Computed values

Pd5CuHg3 (P-31m, No. 162) was studied in r2SCAN meta-GGA, where its formation energy equals -0.18 eV/atom.
TiNb2WO8 (C2/m, No. 12) was studied in optB86b-vdW, where its density equals 6.64 g cm⁻³ and its electronic DOS g(EF) equals 0.55 per eV per atom.